Computed values

Crystal, Space group, System, Theory, Remark, Result
monoclinic NbSn2PtSe8, P2/m, -, r²SCAN+D3(BJ), -, ΔE_f -0.50 eV atom⁻¹
rhombohedral VHfCN, R3m, -, SCAN, doubtful: it includes the strain energy of another functional's geometry, ΔE_f -1.17 eV atom⁻¹
hexagonal TaMoC2, P-6m2, -, LDA, -, volume per atom 10.6 Å³ per atom
orthorhombic Sn3S, Pmm2, -, HSEsol, doubtful, density of states within about 0.2 eV of the Fermi energy 0.295 states/eV per atom; ⟨v_F⟩ 9.714 10⁵ m/s
tetragonal HfAu2, I4/mmm, -, PBEsol, -, density of states within about 0.2 eV of the Fermi energy 0.481 states/eV per atom; ⟨v_F⟩ 3.105 10⁵ m/s
tetragonal TaCo8, I4/mmm, -, EAM (force field), -, volume per atom 11.8 Å³ per atom
rhombohedral Rb3VSeTe3, R3m, on the lattice of Rb3NbSeTe3, DD-PBE0, -, calculated band gap E_g 1.86 eV
NbVN2, Pmm2, +1.5% uniaxial strain along [010], SevenNet-0 (machine-learned potential), -, volume per atom 10.2 Å³ per atom
Ti2AgAl3, P63/mmc, -, vdW-DF-C09, -, density of states within about 0.4 eV of the Fermi energy 0.823 states/eV per atom; near-E_F spin polarization -8.98 %; maximum site-projected spin moment 0.388 Bohr magnetons
cubic Zr3TiO8, P-43m, -1.2% biaxial strain in the (001) plane, r²SCAN, doubtful, average electron effective mass 2.13 m0
tetragonal Ga8P7Sb, I-42m, -1.6% biaxial strain in the (001) plane, r²SCAN, -, average electron effective mass 0.36 m0
tetragonal LiAg2SbSe4, P-42m, -, AM05, without LO-TO splitting, highest phonon wavenumber at q = 0 (without LO–TO splitting) 367 cm-1
orthorhombic BaCaMg4As4, Cmme, -, HSE06, -, calculated minimum direct band gap 1.282 eV
triclinic Rb2TeSeS4, P1, -, HSE06, -, calculated minimum direct band gap 2.092 eV
rhombohedral Pb2ZnSnS4, R-3m, -, PBEsol, -, density of states within about 0.2 eV of the Fermi energy 0.041 states/eV per atom; arithmetic mean of the Voigt and Reuss shear moduli 11.51 GPa; E_Hill 32.65 GPa; c11 74.37 GPa; c12 66.64 GPa; c13 54.45 GPa
Mo3Fe, Pm-3n, on the lattice of V3Fe, r²SCAN+rVV10, doubtful, density of states within about 0.2 eV of the Fermi energy 0.613 states/eV per atom
Sr4TeSe3, P4/mmm, -, SevenNet-0 (machine-learned potential), -, ΔE_f -1.98 eV atom⁻¹
triclinic C30H12S4, P-1, -, SCC-DFTB+LJ (tight binding), doubtful, average electron effective mass 4.51 m0
cubic ZrTa3C4, Pm-3m, on the lattice of Ta3MoC4, HSE06, -, calculated band gap E_g 0.00 eV
monoclinic Co2Pt2Ni3, C2/m, -, HSE06, doubtful: it relaxed to a cell whose proportions differ from the given one's by over 8%, net magnetic moment μ 1.07 μB/atom
trigonal YGeTaO6, P-31c, -, PBEsol, -, calculated minimum direct band gap 3.554 eV
rhombohedral InGa4PAs4, R3m, at 6 GPa, HSE06, -, calculated band gap E_g 1.30 eV
NiV2Ge2, C2/m, on the lattice of NiTi2Ge2, AM05, "doubtful: the average over energy may be far from the value at the Fermi level itself, and can even change the other way", density of states within about 0.2 eV of the Fermi energy 0.754 states/eV per atom
orthorhombic NaSr2Ca2B3N6, Fmmm, -, LMBJ, -, direction-averaged hole mass m_h (harmonic mean) 0.929 m0
Al2BAs3, Imm2, +0.75% shear strain between [001] and [100], PET-MAD-S 1.6 (machine-learned potential), -, ΔE vs. the undeformed cell 0.292 meV/atom; τ 0.586 GPa
C7H9NO2S, P1, at 2 GPa, PBEsol+D3, doubtful, direction-averaged hole mass m_h (harmonic mean) 2.721 m0
C12H16CdN2O8, C2/m, -, r²SCAN+D3(BJ), -, unit-cell parameter a 14.35 Å; unit-cell parameter b 6.787 Å; cell length c 8.447 Å; calculated density 1.940 g/cm³; mean distance to the closest neighbouring atom 1.139 Å; conventional unit cell angle β 116.9 degrees
monoclinic Pb2ZrSnO6, Pm, +0.75% biaxial strain in the (001) plane, r²SCAN, -, calculated minimum direct band gap 3.047 eV
hexagonal LaFI2, P6_3/mmc, -, SevenNet-l3i5+D3(BJ) (machine-learned potential), without LO-TO splitting, highest phonon wavenumber at q = 0 (without LO–TO splitting) 239 cm-1
monoclinic BaCa5O6, C2/m, -1.5% biaxial strain in the (001) plane, HSE06, -, unit-cell parameter a 5.972 Å; unit-cell parameter b 10.35 Å; cell length c 6.080 Å; calculated density 4.055 g/cm³; mean distance to the closest neighbouring atom 2.352 Å; shortest Ca–X distance (X in the first shell) 2.308 Å
cubic CaH2, Fm-3m, -0.5% biaxial strain in the (001) plane, HSE06, -, calculated band gap E_g 1.07 eV
BeZnSeTe, Pmm2, -3% biaxial strain in the (010) plane, PBEsol, doubtful, ε_∞ (isotropic average) 7.745; n_∞ (orientational average) 2.783